Computed values

When a sheet of PtPI is calculated with r²SCAN (remark: doubtful), the ionization energy is 4.65 eV.

We ran GGA-PBE on a sheet of BAs and found that its ionization energy is 4.90 eV.

We ran GGA-PBE on a sheet of GaSe (biaxial in-plane strain ε = +1.2%) and found that its ionization energy is 5.78 eV.

We ran r²SCAN on a sheet of V₂O₅ (biaxial in-plane strain ε = +1.5%) and found that its ionization energy is 9.10 eV.

When a sheet of AuBr is calculated with vdW-DF, the ionization energy is 6.48 eV.

We ran r2SCAN+D3(BJ) on a sheet of Zn₂PBr (uniaxial Δa/a0 = +0.75%, with a the shortest lattice vector) (remark: doubtful) and found that its ionization energy is 4.33 eV.

When a sheet of SnSSe (uniaxial Δa/a0 = +1.2%, with a the shortest lattice vector) is calculated with GGA-PBEsol (remark: doubtful), the ionization energy is 6.30 eV.

When a sheet of NaAlI₄ is calculated with HSE, the ionization energy is 6.42 eV.

When a sheet of Sb₂Te₃ is calculated with PBE+D3(BJ), the ionization energy is 4.96 eV.

When a sheet of CdSn3O4 is calculated with HSE06@PBE (remark: doubtful), the ionization energy is 5.11 eV.

When a sheet of W₂MoS₆ is calculated with GGA-PBEsol, the ionization energy is 5.82 eV.

When a sheet of AsSbSTe₂ is calculated with GGA-PBE (remark: doubtful), the ionization energy is 4.67 eV.

We ran HSE on a sheet of ZrSSe (on the lattice of PtSSe) (remark: doubtful) and found that its ionization energy is 6.04 eV.

We ran DFT-LDA on a sheet of WMoS₃Se (uniaxial strain εyy = +0.8%, y in-plane and ⊥ shortest lattice vector) (remark: doubtful) and found that its ionization energy is 6.10 eV.

When a sheet of Bi₂Te₂Se is calculated with PBE0@PBE, the ionization energy is 5.98 eV.

When a sheet of ordered PbS₀.₅Se₀.₅ (biaxial in-plane strain ε = +0.5%) is calculated with HSE (remark: doubtful), the ionization energy is 4.62 eV.

We ran DFT-LDA on a sheet of AlCl₃ and found that its ionization energy is 8.13 eV.

We ran r²SCAN on a sheet of HfSeTe (+3.6% biaxial strain in its plane) and found that its ionization energy is 5.31 eV.

When a sheet of GaS (fixed GaSe cell) is calculated with GGA-PBEsol, the ionization energy is 6.08 eV.

When a sheet of GeBi₂Te₄ (uniaxial strain εyy = +0.5%, y in-plane and ⊥ shortest lattice vector) is calculated with revPBE (remark: doubtful), the ionization energy is 4.61 eV.

When a sheet of LiBiBr₄ (biaxial in-plane strain ε = -0.5%) is calculated with GGA-PBEsol, the ionization energy is 6.95 eV.

When a sheet of TiPtS₃Se (fixed SnPtS₃Se cell) is calculated with HSE03 (remark: doubtful), the ionization energy is 6.68 eV.

We ran HSE06@PBE on a sheet of WMoSe4 (-0.8% biaxial strain in its plane) and found that its ionization energy is 5.32 eV.

When a sheet of PtZrS₄ is calculated with DFT-LDA, the ionization energy is 6.20 eV.